Relaxed structures from a DFT study of Pd on Al's site in Ga7AlAs8 (F-43m)

They can include metastable forms and reference structures, such as a clean host or a free molecule. Learned potentials proposed many of the starting structures, and made any amorphous part.

A periodic cell (Al3As32Ga28Pd, charge -1, atomic moments summing to 1.3 μB), relaxed in r2SCAN:
64
Lattice="0 11.3396 0 -11.3396 0 0 0 0 11.3396" pbc="T T T"
Ga -8.503 2.833 0.001
Al 0.001 5.675 0
Al -5.661 11.336 -0.001
As -7.084 1.416 1.418
As -1.415 1.42 1.412
As -9.919 4.252 1.42
As -4.245 4.261 1.421
As -7.076 7.092 1.423
As -1.397 7.094 1.398
As -9.915 9.92 1.412
As -4.242 9.94 1.399
Ga -2.827 0.002 2.829
Ga -11.338 2.834 2.838
Ga -2.83 5.721 2.829
Ga -11.335 8.509 2.829
Ga -5.615 8.507 2.829
Ga -8.502 11.338 2.837
Ga -5.674 2.855 2.851
Ga -8.478 5.66 2.852
As -9.935 1.401 4.25
As -1.423 4.261 4.244
As -4.235 7.101 4.23
As -7.076 9.913 4.244
As -1.4 9.937 4.243
As -4.253 1.413 4.252
As -7.085 4.248 4.301
As -9.922 7.084 4.25
Ga -8.509 2.829 5.649
Pd -5.642 5.694 5.643
Ga -2.833 8.503 5.615
Ga -2.855 2.859 5.671
Ga 0 5.665 5.673
Ga -8.475 8.478 5.672
Ga -5.672 11.335 5.674
Al 0 11.335 5.659
As -7.09 1.417 7.088
As -1.418 1.417 7.08
As -9.919 4.247 7.09
As -4.305 4.246 7.086
As -7.088 7.028 7.087
As -1.424 7.092 7.078
As -9.918 9.917 7.079
As -4.244 9.911 7.079
Ga -2.838 0.002 8.5
Ga -5.654 2.827 8.508
Ga -0.003 2.835 8.499
Ga -8.509 5.682 8.511
Ga -2.856 5.662 8.479
Ga -11.334 8.499 8.499
Ga -5.674 8.479 8.479
Ga -8.501 11.333 8.498
As -9.922 1.414 9.918
As -4.253 1.402 9.935
As -7.092 4.243 9.921
As -1.419 4.256 9.917
As -9.935 7.083 9.935
As -4.246 7.089 9.926
As -7.08 9.917 9.916
As -1.413 9.923 9.912
Ga -2.838 2.836 11.335
Ga -5.672 5.666 11.337
Ga -8.5 8.498 11.334
Ga -2.825 8.512 11.338
Ga -11.337 11.338 11.336

A periodic cell (Al3As32Ga28Pd, charge +1), relaxed in r2SCAN:
64
Lattice="0 11.3396 0 -11.3396 0 0 0 0 11.3396" pbc="T T T"
Ga -8.506 2.829 0.006
As -7.089 1.421 1.426
As -1.413 1.424 1.413
As -9.914 4.246 1.426
As -4.241 4.27 1.419
As -7.066 7.096 1.419
As -1.396 7.103 1.395
As -9.913 9.925 1.413
As -4.233 9.94 1.396
Ga -2.821 0.003 2.82
Ga -11.337 2.838 2.838
Ga -5.635 2.859 2.842
Ga -8.474 5.698 2.843
Ga -2.819 5.722 2.816
Ga -11.333 8.515 2.821
Ga -5.614 8.516 2.817
Ga -8.499 11.338 2.84
As -9.925 1.412 4.249
As -1.424 4.272 4.242
As -9.925 7.082 4.249
As -4.25 7.084 4.238
As -7.065 9.91 4.243
As -1.399 9.937 4.233
As -4.252 1.41 4.251
As -7.088 4.245 4.332
Ga -2.851 2.865 5.638
Ga -8.469 8.479 5.639
Ga -2.824 8.512 5.614
Al -11.337 11.337 5.646
Ga -5.674 -0.001 5.672
Ga -8.518 2.818 5.688
Ga -11.336 5.663 5.673
Pd -5.652 5.686 5.658
As -7.093 1.402 7.093
As -1.429 1.423 7.086
As -9.934 4.242 7.094
As -4.345 4.243 7.1
As -7.094 6.987 7.104
As -1.425 7.092 7.064
As -9.911 9.906 7.085
As -4.245 9.911 7.064
Ga -5.691 2.811 8.527
Ga -0.006 2.829 8.503
Ga -8.528 5.646 8.53
Ga -2.845 5.698 8.479
Ga -11.338 8.5 8.497
Ga -5.637 8.487 8.479
Ga -8.507 11.332 8.504
Ga -2.838 11.338 8.497
As -9.927 1.41 9.925
As -4.248 1.408 9.925
As -7.096 4.24 9.936
As -1.426 4.246 9.912
As -9.93 7.09 9.927
As -4.251 7.083 9.928
As -7.09 9.91 9.911
As -1.414 9.923 9.911
Ga -11.337 -0.001 11.337
Ga -2.837 2.836 11.335
Al -11.338 5.689 11.338
Ga -5.674 5.662 11.336
Ga -8.5 8.501 11.336
Ga -2.82 8.516 11.334
Al -5.647 11.337 11.336

A periodic cell (Al3As32Ga28Pd, charge +1, atomic moments summing to 1.3 μB), relaxed in r2SCAN:
64
Lattice="0 11.3396 0 -11.3396 0 0 0 0 11.3396" pbc="T T T"
Al -0.006 5.688 0.006
Al -5.648 11.33 0.006
As -7.087 1.424 1.415
As -1.414 1.414 1.411
As -9.912 4.248 1.414
As -4.247 4.257 1.408
As -7.08 7.089 1.408
As -1.426 7.088 1.418
As -9.922 9.922 1.412
As -4.248 9.91 1.418
Ga -8.502 0.009 2.826
Ga -11.329 2.834 2.826
Ga -5.627 2.841 2.839
Ga -8.495 5.706 2.838
Ga -2.834 5.665 2.842
Ga -5.672 8.502 2.841
Ga -0.006 8.51 2.823
Ga -2.827 11.331 2.823
As -9.923 1.414 4.245
As -1.404 4.25 4.244
As -9.93 7.097 4.25
As -7.087 9.931 4.243
As -1.423 9.914 4.242
As -4.238 1.406 4.253
As -7.085 4.25 4.264
As -4.281 7.056 4.277
Al -0.004 11.33 5.65
Ga -5.671 0.004 5.665
Ga -8.507 2.828 5.679
Ga -2.792 2.815 5.653
Pd -5.686 5.649 5.707
Ga -11.331 5.666 5.666
Ga -8.519 8.54 5.651
Ga -2.833 8.503 5.674
As -7.083 1.414 7.085
As -1.398 1.403 7.095
As -4.239 4.211 7.056
As -9.922 4.251 7.085
As -7.125 7.096 7.057
As -1.409 7.086 7.08
As -9.93 9.935 7.094
As -4.25 9.928 7.079
Ga -8.502 0.008 8.503
Ga -2.827 0.003 8.508
Ga -11.329 2.834 8.504
Ga -5.664 2.827 8.502
Ga -8.509 5.671 8.501
Ga -2.829 5.684 8.486
Ga -11.333 8.509 8.507
Ga -5.651 8.508 8.485
As -9.917 1.419 9.927
As -4.249 1.408 9.927
As -1.415 4.243 9.915
As -7.08 4.256 9.907
As -9.927 7.087 9.927
As -4.258 7.078 9.908
As -7.093 9.921 9.914
As -1.418 9.918 9.923
Ga -11.333 0.002 11.335
Ga -8.491 2.844 11.33
Ga -2.829 2.832 11.334
Ga -5.671 5.666 11.331
Ga -8.504 8.508 11.334
Ga -2.833 8.503 11.335

A periodic cell (Al3As32Ga28Pd, charge -3), relaxed in r2SCAN:
64
Lattice="0 11.3396 0 -11.3396 0 0 0 0 11.3396" pbc="T T T"
Ga -2.838 8.497 0.001
As -7.086 1.4 1.391
As -1.421 1.415 1.421
As -9.934 4.248 1.391
As -4.251 4.249 1.43
As -7.088 7.085 1.429
As -1.405 7.077 1.405
As -9.921 9.914 1.421
As -4.259 9.93 1.405
Ga -8.501 0 2.837
Ga -11.337 2.835 2.837
Ga -5.731 2.849 2.846
Ga -8.487 5.605 2.845
Ga -0.002 8.496 2.839
Ga -2.84 11.335 2.839
Ga -2.864 5.733 2.864
Ga -5.606 8.473 2.862
As -9.937 1.4 4.254
As -4.251 1.429 4.251
As -1.431 4.248 4.25
As -7.053 4.283 4.262
As -4.291 7.047 4.29
As -9.906 7.086 4.251
As -7.09 9.905 4.25
As -1.406 9.93 4.258
Ga -8.467 2.868 5.594
Ga -2.862 8.473 5.606
Ga -2.847 2.848 5.732
Ga -11.338 5.669 5.667
Pd -5.66 5.671 5.657
Ga -8.485 8.487 5.732
Ga -5.669 11.337 5.667
Al 0.001 11.335 5.658
As -7.078 1.444 7.077
As -1.392 1.4 7.087
As -9.892 4.259 7.076
As -4.265 4.284 7.052
As -7.05 7.067 7.05
As -1.429 7.085 7.088
As -9.935 9.942 7.087
As -4.251 9.907 7.088
Ga -8.49 0.012 8.488
Ga -2.839 0 8.502
Ga -11.321 2.845 8.489
Ga -5.596 2.869 8.467
Ga -2.847 5.606 8.486
Ga -8.468 5.741 8.467
Ga -11.337 8.498 8.502
Ga -5.731 8.487 8.484
As -9.917 1.417 9.915
As -4.255 1.401 9.936
As -1.393 4.248 9.932
As -7.078 4.258 9.893
As -9.936 7.081 9.936
As -4.25 7.086 9.907
As -7.087 9.942 9.932
As -1.42 9.917 9.921
Ga -8.491 2.843 11.321
Ga -2.838 2.836 11.337
Ga -5.668 5.669 11.337
Al 0 5.676 11.338
Ga -8.501 8.498 11.335
Ga -11.337 11.338 11.338
Al -5.659 11.334 11.337

A periodic cell (Al3As32Ga28Pd, charge -2, atomic moments summing to 0.7 μB), relaxed in r2SCAN:
64
Lattice="0 11.3396 0 -11.3396 0 0 0 0 11.3396" pbc="T T T"
Ga -8.5 8.498 0.005
Ga -2.824 8.505 0.001
As -7.094 1.392 1.386
As -1.416 1.421 1.411
As -9.923 4.253 1.409
As -4.247 4.251 1.421
As -7.076 7.086 1.432
As -1.396 7.088 1.407
As -9.919 9.919 1.418
As -4.242 9.935 1.403
Ga -5.706 2.815 2.808
Ga 0 2.837 2.837
Ga -2.852 5.73 2.842
Ga -11.32 8.494 2.842
Ga -5.603 8.489 2.849
Ga -8.501 11.333 2.839
Ga -2.822 11.334 2.832
Ga -8.449 5.613 2.863
As -9.943 1.395 4.248
As -4.255 1.411 4.234
As -1.427 4.263 4.245
As -1.393 9.929 4.249
As -7.03 4.197 4.26
As -9.881 7.078 4.261
As -4.262 7.063 4.273
As -7.078 9.906 4.251
Ga -8.484 2.836 5.611
Pd -5.72 5.692 5.643
Ga -2.852 8.496 5.605
Al -0.005 0 5.663
Ga -2.881 2.87 5.675
Ga -11.329 5.669 5.668
Ga -8.45 8.476 5.727
Ga -5.667 11.336 5.67
As -4.329 4.282 7.047
As -7.087 1.424 7.082
As -1.421 1.432 7.071
As -9.885 4.262 7.076
As -7.032 7.078 7.138
As -1.428 7.093 7.072
As -9.925 9.928 7.085
As -4.246 9.915 7.087
Ga -8.502 0.009 8.498
Ga -2.834 0.008 8.495
Ga -5.638 2.844 8.491
Ga -11.335 2.858 8.477
Ga -8.484 5.729 8.501
Ga -2.884 5.66 8.459
Ga -5.708 8.53 8.52
Ga -0.001 8.499 8.5
As -9.932 1.429 9.909
As -4.249 1.408 9.931
As -7.087 4.255 9.911
As -1.421 4.267 9.902
As -9.943 7.09 9.944
As -4.255 7.102 9.922
As -1.416 9.926 9.917
As -7.096 9.951 9.945
Ga -11.335 0.003 11.335
Ga -8.501 2.839 11.329
Ga -2.833 2.844 11.329
Ga -5.666 5.668 11.338
Al -0.006 5.676 11.337
Al -5.659 11.338 11.338

A periodic cell (Al3As32Ga28Pd, atomic moments summing to 0.7 μB), relaxed in r2SCAN:
64
Lattice="0 11.3396 0 -11.3396 0 0 0 0 11.3396" pbc="T T T"
Ga -8.513 2.829 0.003
As -7.093 1.407 1.408
As -1.412 1.426 1.412
As -9.916 4.253 1.425
As -4.245 4.26 1.418
As -7.066 7.096 1.42
As -1.395 7.101 1.4
As -9.916 9.923 1.412
As -4.231 9.948 1.391
Ga -2.82 0.004 2.824
Ga -5.665 2.834 2.821
Ga -0.003 2.842 2.84
Ga -8.459 5.673 2.848
Ga -2.836 5.723 2.818
Ga -11.325 8.508 2.829
Ga -5.613 8.523 2.813
Ga -8.504 11.338 2.837
As -9.932 1.41 4.249
As -4.255 1.41 4.244
As -1.431 4.274 4.246
As -4.253 7.098 4.231
As -7.068 9.913 4.243
As -1.397 9.934 4.239
As -7.053 4.22 4.297
As -9.906 7.077 4.255
Ga -2.888 2.884 5.644
Ga -2.84 8.511 5.61
Al 0.001 -0.001 5.65
Ga -8.504 2.827 5.657
Ga -11.336 5.666 5.673
Pd -5.651 5.689 5.657
Ga -8.445 8.463 5.659
Ga -5.671 11.338 5.674
As -7.096 1.408 7.087
As -1.435 1.437 7.074
As -9.914 4.25 7.085
As -4.36 4.256 7.117
As -7.042 7.02 7.141
As -1.432 7.092 7.064
As -9.906 9.902 7.079
As -4.243 9.917 7.076
Ga -2.836 0.005 8.494
Ga -5.691 2.808 8.531
Ga -0.003 2.841 8.49
Ga -8.509 5.667 8.521
Ga -2.865 5.693 8.48
Ga -5.655 8.514 8.509
Ga -0.002 8.497 8.491
Ga -8.509 11.335 8.499
As -9.931 1.416 9.915
As -4.246 1.406 9.93
As -7.098 4.242 9.935
As -1.423 4.255 9.908
As -9.932 7.091 9.925
As -4.249 7.096 9.936
As -7.095 9.928 9.925
As -1.41 9.927 9.908
Al -5.658 -0.001 11.334
Ga 0.001 0.002 11.334
Ga -2.836 2.841 11.333
Ga -5.671 5.663 11.337
Al 0.001 5.687 11.336
Ga -8.503 8.5 11.337
Ga -2.817 8.518 11.335

A periodic cell (Al3As32Ga28Pd, atomic moments summing to 2 μB), relaxed in r2SCAN:
64
Lattice="0 11.3396 0 -11.3396 0 0 0 0 11.3396" pbc="T T T"
Al -0.005 5.679 0.004
Ga -2.83 8.505 0.001
Al -5.655 11.329 0.004
As -7.088 1.413 1.404
As -1.416 1.411 1.415
As -9.922 4.247 1.405
As -4.246 4.25 1.409
As -7.087 7.09 1.409
As -1.421 7.087 1.42
As -9.925 9.921 1.414
As -4.248 9.914 1.421
Ga -8.505 0.004 2.826
Ga -11.332 2.831 2.826
Ga -5.662 2.834 2.823
Ga -8.502 5.675 2.824
Ga -2.841 5.668 2.84
Ga -5.668 8.495 2.841
Ga -0.002 8.505 2.83
Ga -2.832 11.334 2.831
As -9.928 1.407 4.248
As -4.248 1.417 4.248
As -7.092 4.244 4.228
As -1.408 4.25 4.245
As -9.92 7.088 4.248
As -7.087 9.927 4.245
As -1.422 9.914 4.248
As -4.275 7.061 4.275
Ga -5.666 0.001 5.665
Ga -8.501 2.834 5.655
Ga -2.824 2.835 5.661
Pd -5.689 5.646 5.685
Ga -11.335 5.67 5.665
Ga -8.501 8.511 5.66
Ga -2.841 8.495 5.669
Al -0.005 11.33 5.655
As -7.08 1.421 7.08
As -1.405 1.414 7.087
As -4.231 4.246 7.09
As -9.914 4.255 7.079
As -7.089 7.104 7.09
As -1.409 7.09 7.086
As -9.921 9.93 7.087
As -4.246 9.927 7.086
Ga -8.498 0.007 8.497
Ga -2.826 0.004 8.504
Ga -11.329 2.838 8.497
Ga -5.656 2.834 8.501
Ga -8.501 5.679 8.501
Ga -2.825 5.675 8.501
Ga -11.331 8.509 8.505
Ga -5.66 8.511 8.501
As -9.919 1.417 9.917
As -4.249 1.407 9.927
As -1.407 4.248 9.92
As -7.08 4.255 9.914
As -9.928 7.087 9.927
As -4.248 7.088 9.92
As -7.088 9.929 9.92
As -1.414 9.921 9.924
Ga -11.334 0.002 11.334
Ga -8.498 2.838 11.328
Ga -2.828 2.831 11.332
Ga -5.666 5.67 11.335
Ga -8.505 8.509 11.331

A periodic cell (Al7As64Ga56Pd, charge -1, atomic moments summing to 1.3 μB), relaxed in r2SCAN with forces of up to 0.10 eV/Å left:
128
Lattice="-11.3396 0 11.3396 0 11.3396 11.3396 -11.3396 11.3396 0" pbc="T T T"
As -1.411 1.411 1.425
As -4.252 4.253 1.415
As -7.086 7.087 1.419
As -9.914 9.923 1.42
Ga -5.667 2.834 2.836
Ga -8.508 5.672 2.835
Ga -2.832 5.668 2.835
Ga -11.339 8.511 2.833
As -4.248 1.413 4.25
As -7.083 4.258 4.253
As -1.411 4.253 4.254
As -9.925 7.089 4.253
As -4.252 7.089 4.251
As -12.753 9.917 4.257
As -7.083 9.931 4.256
As -9.917 12.758 4.252
Ga -8.504 2.838 5.668
Al -5.669 5.677 5.668
Ga -8.507 8.511 5.667
Al -11.34 11.347 5.663
Ga -14.171 14.174 5.668
As -7.085 1.415 7.083
As -9.926 4.255 7.081
As -4.252 4.258 7.08
As -12.766 7.083 7.091
As -7.087 7.091 7.083
As -1.413 7.087 7.083
As -15.594 9.909 7.082
As -9.92 9.936 7.079
As -4.254 9.931 7.081
As -12.755 12.756 7.087
As -7.071 12.801 7.082
As -9.91 15.596 7.083
Ga -11.335 2.831 8.51
Ga -5.666 2.836 8.5
Ga -14.136 5.636 8.545
Ga -8.505 5.67 8.5
Ga -11.342 8.507 8.489
Ga -5.668 8.51 8.502
Ga -14.182 11.334 8.494
Ga -8.492 11.362 8.486
Ga -11.335 14.181 8.496
Ga -14.17 17.009 8.503
As -9.913 1.408 9.918
As -7.085 4.253 9.919
As -15.584 7.085 9.919
As -9.923 7.093 9.912
As -4.248 7.091 9.918
As -18.416 9.916 9.921
As -12.759 9.923 9.916
As -7.082 9.938 9.912
As -1.407 9.92 9.92
As -4.241 12.745 9.937
As -15.589 12.758 9.918
As -9.923 12.761 9.917
As -12.75 15.595 9.922
As -7.08 15.592 9.914
As -9.914 18.429 9.921
As -12.716 4.243 9.96
Ga -14.162 2.831 11.345
Al -11.335 5.68 11.341
Ga -5.67 5.677 11.341
Ga -19.839 8.509 11.337
Ga -14.183 8.509 11.341
Ga -8.5 8.511 11.326
Ga -2.828 8.509 11.339
Ga -22.672 11.339 11.342
Al -17.011 11.346 11.334
Ga -11.343 11.342 11.337
Al -5.664 11.342 11.344
Ga -19.844 14.172 11.339
Ga -14.179 14.182 11.338
Ga -8.503 14.182 11.335
Al -11.338 17.015 11.336
As -9.948 4.247 12.724
As -7.097 7.093 12.746
As -12.761 7.092 12.757
As -15.598 9.935 12.76
As -9.925 9.924 12.752
As -4.253 9.921 12.752
As -18.423 12.757 12.754
As -12.761 12.764 12.757
As -7.089 12.76 12.755
As -15.594 15.596 12.757
As -9.927 15.598 12.754
As -12.754 18.431 12.758
Ga -8.536 5.652 14.135
Ga -17.01 8.511 14.175
Ga -11.346 8.51 14.18
Ga -19.84 11.348 14.174
Ga -8.502 11.339 14.177
Ga -14.19 11.361 14.187
Ga -22.669 14.174 14.173
Ga -17.044 14.215 14.189
Ga -11.349 14.187 14.181
Ga -14.196 17.024 14.189
Ga -16.994 19.824 14.178
Ga -14.168 22.667 14.173
As -18.463 15.667 15.542
As -9.921 7.091 15.58
As -12.762 9.937 15.596
As -7.087 9.913 15.584
As -15.599 12.798 15.604
As -9.924 12.762 15.589
As -12.773 15.596 15.599
As -15.641 18.398 15.609
Ga -14.172 8.509 17.009
Al -11.332 11.342 17.012
Ga -17.01 11.366 17.009
Ga -19.819 14.217 16.973
Pd -16.991 16.915 17.008
Ga -22.665 17.013 17.006
Ga -11.354 17.015 17.007
Ga -19.82 19.815 17.021
Ga -14.2 19.813 16.99
Ga -17.008 22.669 17.004
Ga -14.187 14.205 17.067
As -9.916 9.918 18.416
As -12.743 12.748 18.43
As -18.389 18.39 18.379
As -15.541 15.637 18.487
Ga -14.166 11.34 19.846
Ga -16.949 14.201 19.844
Ga -19.818 17.022 19.823
Ga -22.668 19.845 19.839
Ga -17.024 19.811 19.82
Ga -19.839 22.667 19.842
Ga -17.008 17.013 22.671

A periodic cell (Al7As64Ga56Pd, charge +1), relaxed in r2SCAN:
128
Lattice="-11.3396 0 11.3396 0 11.3396 11.3396 -11.3396 11.3396 0" pbc="T T T"
Ga -2.821 2.829 0.019
As -1.418 1.391 1.429
As -4.242 4.25 1.428
As -7.074 7.092 1.432
As -9.92 9.92 1.417
Ga -5.666 2.833 2.839
Ga -0.006 2.834 2.829
Ga -8.494 5.668 2.841
Ga -11.336 8.497 2.843
As -1.417 4.254 4.247
As -9.914 12.772 4.239
As -4.25 1.407 4.253
As -7.077 4.254 4.257
As -9.908 7.091 4.257
As -4.247 7.091 4.253
As -12.768 9.893 4.264
As -7.076 9.939 4.255
Ga -8.497 2.836 5.666
Ga -2.836 2.837 5.664
Ga -11.323 5.682 5.678
Al -5.667 5.68 5.666
Ga -8.494 8.519 5.671
Al -11.34 11.346 5.666
As -7.081 1.408 7.077
As -9.914 4.25 7.086
As -4.254 4.256 7.074
As -12.727 7.091 7.113
As -7.082 7.094 7.081
As -1.42 7.092 7.074
As -15.588 9.906 7.084
As -4.25 9.942 7.078
As -9.903 9.955 7.074
As -12.759 12.757 7.078
As -7.06 12.825 7.067
As -9.933 15.606 7.075
Ga -11.322 2.829 8.507
Ga -5.666 2.836 8.489
Ga -8.502 5.679 8.494
Ga -2.836 5.671 8.489
Ga -11.312 8.537 8.498
Ga -5.67 8.521 8.489
Ga -14.166 11.333 8.499
Ga -8.485 11.384 8.482
Ga -11.342 14.17 8.496
Ga -8.489 16.965 8.505
Ga -14.07 5.679 8.608
As -9.906 1.392 9.907
As -7.088 4.253 9.904
As -9.917 7.101 9.909
As -4.253 7.095 9.902
As -18.411 9.899 9.911
As -12.748 9.93 9.923
As -1.408 9.917 9.916
As -7.075 9.958 9.897
As -15.591 12.755 9.905
As -9.914 12.775 9.916
As -4.232 12.765 9.926
As -12.754 15.6 9.909
As -7.069 15.599 9.946
As -9.907 18.432 9.914
As -12.698 4.229 9.975
As -15.557 7.095 9.954
Ga -8.504 2.833 11.318
Al -11.337 5.7 11.334
Ga -5.68 5.685 11.312
Ga -19.83 8.499 11.345
Ga -8.507 8.543 11.297
Ga -2.838 8.5 11.33
Al -17.002 11.346 11.331
Al -5.665 11.345 11.341
Ga -11.337 11.354 11.333
Ga -14.168 14.167 11.317
Al -11.336 16.995 11.335
Ga -16.99 5.682 11.359
Ga -14.166 8.536 11.367
Ga -8.499 14.171 11.352
As -9.973 4.232 12.695
As -7.116 7.101 12.71
As -9.925 9.933 12.743
As -18.434 12.768 12.749
As -15.596 15.601 12.72
As -12.753 7.101 12.76
As -4.257 9.899 12.764
As -15.594 9.955 12.77
As -12.755 12.773 12.754
As -7.081 12.753 12.763
As -9.917 15.599 12.759
As -12.763 18.431 12.761
Ga -8.603 5.69 14.056
Ga -14.169 5.679 14.175
Ga -16.997 8.518 14.182
Ga -11.361 8.54 14.17
Ga -19.839 11.344 14.172
Ga -8.506 11.336 14.169
Ga -14.187 11.382 14.188
Ga -17.026 14.226 14.164
Ga -11.329 14.172 14.175
Ga -14.181 16.966 14.17
Ga -17.033 19.793 14.175
Ga -14.18 22.651 14.185
As -18.514 15.736 15.48
As -9.943 7.097 15.555
As -7.086 9.906 15.581
As -12.769 9.955 15.596
As -15.607 12.825 15.605
As -9.913 12.756 15.592
As -12.738 15.603 15.597
As -15.65 18.341 15.633
Ga -11.344 5.684 16.99
Ga -14.176 8.519 17.002
Al -11.331 11.345 17.005
Ga -17.004 11.37 17.005
Ga -19.829 14.232 16.988
Ga -14.179 14.231 17.032
Pd -17.013 16.824 17.003
Ga -19.818 19.789 16.979
Ga -14.194 19.782 17.035
Ga -17.007 22.663 17.002
As -9.902 9.898 18.407
As -12.753 12.771 18.431
As -18.369 18.346 18.381
As -15.501 15.727 18.526
Ga -11.33 8.496 19.828
Ga -14.164 11.345 19.843
Ga -16.974 14.222 19.848
Ga -16.977 19.793 19.833
Ga -19.827 22.651 19.827
Ga -22.673 22.673 22.675

A periodic cell (Al7As64Ga56Pd, charge -2, atomic moments summing to 0.7 μB), relaxed in r2SCAN:
128
Lattice="-11.3396 0 11.3396 0 11.3396 11.3396 -11.3396 11.3396 0" pbc="T T T"
As -1.417 1.42 1.416
As -4.251 4.256 1.411
As -7.089 7.086 1.413
As -9.932 9.913 1.413
Ga -5.664 2.838 2.835
Ga -8.515 11.334 2.825
As -9.931 12.739 4.247
As -4.245 1.416 4.251
As -7.086 4.257 4.254
As -1.401 4.254 4.254
As -9.934 7.084 4.252
As -4.25 7.087 4.251
As -12.75 9.927 4.255
As -7.088 9.924 4.252
Ga -8.509 2.838 5.673
Al -5.67 5.676 5.668
Ga -8.511 8.505 5.664
Ga -17.006 11.332 5.672
Al -11.343 11.342 5.66
Ga -14.165 14.177 5.668
As -7.09 1.416 7.089
As -9.936 4.257 7.082
As -4.252 4.257 7.082
As -12.792 7.083 7.086
As -7.09 7.087 7.085
As -1.403 7.084 7.087
As -15.585 9.926 7.095
As -9.928 9.923 7.082
As -4.251 9.924 7.083
As -12.743 12.765 7.089
As -7.081 12.776 7.083
As -9.878 15.593 7.073
Ga -5.669 2.836 8.506
Ga -8.509 5.665 8.504
Ga -11.353 8.491 8.488
Ga -5.664 8.504 8.505
Ga -14.172 11.347 8.499
Ga -8.492 11.344 8.49
Ga -11.313 14.194 8.491
Ga -14.166 17.009 8.504
As -9.927 1.421 9.915
As -12.744 4.259 9.936
As -7.087 4.253 9.926
As -15.589 7.087 9.904
As -9.924 7.088 9.919
As -4.247 7.084 9.924
As -18.43 9.938 9.939
As -12.756 9.921 9.922
As -7.083 9.922 9.921
As -1.412 9.916 9.92
As -4.247 12.736 9.937
As -15.587 12.762 9.927
As -9.917 12.758 9.92
As -12.745 15.594 9.923
As -7.073 15.59 9.9
As -9.908 18.417 9.912
Ga -11.341 0.003 11.336
Ga -14.167 2.834 11.33
Ga -8.516 2.831 11.342
Al -11.34 5.664 11.337
Ga -14.181 8.493 11.337
Ga -8.49 8.49 11.346
Al -17.013 11.342 11.336
Ga -11.336 11.338 11.342
Al -5.666 11.343 11.34
Ga -14.178 14.19 11.35
Ga -8.496 14.191 11.33
Al -11.34 17.021 11.339
Ga -14.167 19.849 11.345
Ga -17.006 17.01 11.356
As -9.938 4.257 12.735
As -4.25 9.937 12.738
As -18.437 12.731 12.735
As -12.75 7.088 12.761
As -7.084 7.082 12.775
As -15.593 9.925 12.755
As -9.916 9.919 12.76
As -12.758 12.758 12.76
As -7.088 12.765 12.755
As -15.604 15.585 12.778
As -9.93 15.596 12.754
As -12.771 18.416 12.767
Ga -14.166 5.665 14.175
Ga -17.012 8.507 14.171
Ga -11.318 8.487 14.194
Ga -14.183 11.344 14.19
Ga -8.499 11.344 14.183
Ga -22.665 14.171 14.164
Ga -17.074 14.168 14.177
Ga -11.36 14.194 14.188
Ga -19.817 16.942 14.187
Ga -14.243 17.05 14.228
Ga -8.51 17.012 14.173
Ga -11.354 19.846 14.171
Ga -16.976 19.851 14.18
Ga -14.166 22.673 14.167
As -9.882 7.078 15.595
As -12.748 9.921 15.595
As -7.087 9.925 15.589
As -15.597 12.776 15.592
As -9.93 12.766 15.591
As -18.401 15.597 15.581
As -12.796 15.595 15.604
As -15.671 18.447 15.641
Ga -19.811 14.185 16.939
Ga -14.166 8.503 17.012
Al -11.338 11.344 17.016
Ga -17.009 11.357 17.007
Ga -22.646 17.011 17.01
Pd -17.024 16.987 17.006
Ga -11.372 17.015 17.008
Ga -19.811 19.836 17.048
Ga -14.207 19.836 16.973
Ga -14.211 14.192 17.075
As -9.931 9.931 18.42
As -12.75 12.744 18.424
As -15.62 15.61 18.421
As -18.347 18.457 18.384
Ga -14.166 11.34 19.847
Ga -8.514 11.334 19.848
Ga -16.944 14.179 19.83
Ga -11.355 14.175 19.847
Ga -14.202 16.945 19.826
Ga -19.775 17.053 19.79
Ga -22.663 19.849 19.845
Ga -17.038 19.856 19.844
Ga -17.007 17.015 22.66
Ga -19.849 19.848 22.672
